## ordered GeS0.2Se0.8 in I4/m, #87
PET-OMat-S (machine-learned potential) results
formation energy: -0.20 eV/atom

## Pd2BaS4 in P2_1/m, #11, +1.6% biaxial strain parallel to (001)
PET-OMat-S (machine-learned potential) results
volume: 23.3 Å³/atom

## Mg6FeGe2 in P-62m, #189, -4.5% biaxial strain parallel to (11-20)
SCAN results
density of states within about 0.2 eV of the Fermi level: 0.361 states/eV per atom
spin polarisation near the Fermi level: -14.69 %
largest spin moment on one atom: 2.545 μB

## Ta6TiRu in I4/mmm
r2SCAN meta-GGA results
volume: 17.2 Å³/atom

## SnSSe in P6_3mc, #186
rev-vdW-DF2 results
hole mass (harmonic mean over directions): 0.821 m_e

## Co2LuAs2 in I4/mmm, #139
DFT (PBEsol) results
magnetic moment: 0.27 μB/atom

## In4NAs2Sb in R3m, #160
MACE-MPA-0 (machine-learned potential) results
volume: 27.4 Å³/atom

## Cu2HgAl2S5 in Cc
DFT (PBEsol) results
density: 4.633 g/cm³
mean distance to the nearest neighbour: 2.267 Å
lattice constant a: 6.532 Å
lattice constant b: 19.16 Å
lattice constant c: 6.606 Å
β of the conventional cell: 110.0 °

## Cu4As6N12O in I-43m
DFT-LDA results
density of states within about 0.4 eV of the Fermi level: 0.608 states/eV per atom
spin polarisation near the Fermi level: -17.98 %
largest spin moment on one atom: 0.314 μB

## VCo in Pm-3m, #221, -0.5% [110] uniaxial strain
DFT (PBEsol) results
density of states within about 0.2 eV of the Fermi level: 1.085 states/eV per atom
mean Fermi velocity: 2.570 10⁵ m/s
spin polarisation near the Fermi level: 67.08 %
largest spin moment on one atom: 1.175 μB
magnetocrystalline anisotropy (positive for an easy axis): -0.001 meV/atom
magnetocrystalline anisotropy per volume (positive for an easy axis): -0.010 MJ/m³

## BiSbSe3 in C2/m, #12
r²SCAN+D3(BJ) results
volume: 28.3 Å³/atom

## NpSi2 in C2/c, #15, +1.5% biaxial strain parallel to (001)
r2SCAN meta-GGA results
density of states within about 0.4 eV of the Fermi level: 0.710 states/eV per atom
largest spin moment on one atom: 3.697 μB